{"formula": "B-doped 4H-SiC (10^17.9 cm⁻³) grown at 1800 °C with an anion share of 0.9", "xc": "VASP (PBEsol with hybrid band edges)", "log10 of the holes per cm³": 15.79, "log10 of the compensating charge per cm³": 14.03, "log10 of the solubility per cm³": 18.95, "supersaturation [eV]": -0.728}
{"formula": "CuInSe2 with 30% CuGaSe2, doped with 10^18 cm⁻³ Zn, grown at 600 °C with anion share 1 and copper share 1", "xc": "VASP (PBEsol with hybrid band edges)", "log10 of the holes per cm³": 17.45, "supersaturation [eV]": -0.648}
{"formula": "Ga-doped Ge (10^20 cm⁻³) grown at 850 °C", "xc": "HSE (25% exact exchange in Si, 33% in Ge) defect energies with mass action", "log10 of the holes per cm³": 20.00, "supersaturation [eV]": -0.469}
{"formula": "WSe2, doped with 10^20.6 cm⁻³ Nb, grown at 1100 °C with anion share 0.7", "xc": "VASP (PBEsol with hybrid band edges)", "log10 of the holes per cm³": 20.60, "acceptor level [eV]": 0.139, "supersaturation [eV]": -0.171}
{"formula": "Si, doped with 10^20.02 cm⁻³ Ga, grown at 650 °C", "xc": "VASP (PBEsol with hybrid band edges)", "log10 of the holes per cm³": 20.01, "acceptor level [eV]": 0.0431, "log10 of the solubility per cm³": 18.74, "supersaturation [eV]": 0.489}
{"formula": "SnS, doped with 10^16.3 cm⁻³ Ag, grown at 300 °C with anion share 1", "xc": "VASP (PBEsol with hybrid band edges)", "log10 of the holes per cm³": 18.29, "acceptor level [eV]": 0.00140, "log10 of the solubility per cm³": 18.31, "supersaturation [eV]": -0.247}
{"formula": "SnSe:Na ([Na] = 10^17.5 cm⁻³, growth temperature 300 °C, anion share 1)", "xc": "VASP (PBEsol with hybrid band edges)", "log10 of the holes per cm³": 18.05, "acceptor level [eV]": 0.00163, "log10 of the solubility per cm³": 19.42, "supersaturation [eV]": -0.380}
{"formula": "SnS:Na ([Na] = 10^20 cm⁻³, growth temperature 700 °C, anion share 1)", "xc": "HSE (33% exact exchange) defect energies in mass action", "log10 of the holes per cm³": 20.05, "log10 of the solubility per cm³": 20.22, "supersaturation [eV]": -0.0932}
{"formula": "ZnTe grown in a hydrogen ambient (10^0 bar, 900 °C, anion share 0.1) with As at a doping level of 10^19.2 cm⁻³ and given a post-growth anneal at 375 °C", "xc": "HSE (33% exact exchange) defect energies in mass action", "log10 of the holes per cm³": 19.17, "log10 of the compensating charge per cm³": 17.91, "supersaturation [eV]": -0.137}
{"formula": "CuI:Li ([Li] = 10^16.5 cm⁻³, growth temperature 350 °C, anion share 0.81)", "xc": "VASP (PBEsol with hybrid band edges)", "log10 of the holes per cm³": 19.22, "acceptor level [eV]": 0.150, "log10 of the compensating charge per cm³": 18.06, "log10 of the solubility per cm³": 21.44, "supersaturation [eV]": -0.610}
{"formula": "WS2 grown in a hydrogen ambient (10^−3.5 bar, 800 °C, anion share 0.7) with Ta at a doping level of 10^20.7 cm⁻³ and given a post-growth anneal at 425 °C", "xc": "VASP (PBEsol)", "remark": "hydrogen from H2 or its compound with the anion, whichever gives it the lower chemical potential", "log10 of the holes per cm³": 20.70, "supersaturation [eV]": -0.0790}
{"formula": "10^18 cm⁻³ Zn-doped CuInSe2 from growth at 600 °C, Cu share 1 and anion share 0.9", "xc": "Our DFT code (r2SCAN)", "log10 of the holes per cm³": 20.93, "acceptor level [eV]": 0.0386, "supersaturation [eV]": -0.591}
{"formula": "GaAs:Be ([Be] = 10^20.35 cm⁻³, growth temperature 900 °C, anion share 0.7)", "xc": "VASP (PBEsol with hybrid band edges)", "log10 of the holes per cm³": 20.22, "supersaturation [eV]": -0.0298}
{"formula": "GaSe doped to 10^16.6 atoms/cm³ with cadmium and to 10^16 atoms/cm³ with oxygen (grown at 750 °C, anion share 1)", "xc": "HSE06 defect energies in mass-action equilibrium", "log10 of the holes per cm³": 15.55, "log10 of the compensating charge per cm³": 13.67}
{"formula": "CdTe grown in a hydrogen ambient (10^0 bar, 900 °C, anion share 0.1) with As at a doping level of 10^18.5 cm⁻³ and given a post-growth anneal at 375 °C", "xc": "Our DFT code (r2SCAN)", "log10 of the holes per cm³": 18.30, "log10 of the compensating charge per cm³": 15.99, "supersaturation [eV]": -0.656}
{"formula": "GaAs grown in a hydrogen ambient (10^−1 bar, 500 °C, anion share 0.5) with Mg at a doping level of 10^16.4 cm⁻³ and given a post-growth anneal at 400 °C", "xc": "Our DFT code (r2SCAN)", "log10 of the holes per cm³": 16.39, "supersaturation [eV]": -0.541}